Calculations on titanium-doped Hf0.5Zr0.5O2, monoclinic P21/c polymorph, 6.25% cation-site doping (epitaxially strained to the (001) plane of the polar phase at +3% biaxial strain, in its own lowest-energy orientation, single Hf15Zr15Ti2O64 SQS) with DFT (PBEsol) (remark: not checked against measurements) yield a mean static relative permittivity at constant strain of 20.9, a low-frequency clamped dielectric constant normal to the film, long and twofold axes in-plane of 23.7, a mean optical dielectric constant of 5.23, a smallest principal value of εr^S (static) of 17.3, a middle eigenvalue of the static dielectric tensor at fixed strain of 21.6 and an ε_max^S (static, largest principal value) of 23.9.